PET-OMat-S (machine-learned potential) predicts that Ru4Co in R-3m (remark: without LO-TO splitting) has a top optical phonon of 232 cm⁻¹.

DFT-PBEsol predicts that PdAu4Al in Amm2 (remark: without LO-TO splitting) has a top optical phonon of 211 cm⁻¹.

DFT-PBEsol gives CrMnRuSb in F-43m (remark: doubtful; without LO-TO splitting) a top optical phonon of 245 cm⁻¹.

PET-OMAD-S (machine-learned potential) gives Y3Au2Zn in P4/mmm (remark: without LO-TO splitting) a top optical phonon of 162 cm⁻¹.

PET-OMAD-S+D3(BJ) (machine-learned potential) predicts that Ag2HgGeTe4 in I-42m (remark: without LO-TO splitting) has a top optical phonon of 224 cm⁻¹.

DFT-PBEsol gives Rb2OsF6 in Fm-3m (remark: without LO-TO splitting) a top optical phonon of 603 cm⁻¹.

DFT-PBEsol predicts that Sr2AuN in R-3m (remark: without LO-TO splitting) has a top optical phonon of 365 cm⁻¹.

DFT-PBEsol predicts that Mg3Pb4Se7 in C2/m (remark: without LO-TO splitting) has a top optical phonon of 255 cm⁻¹.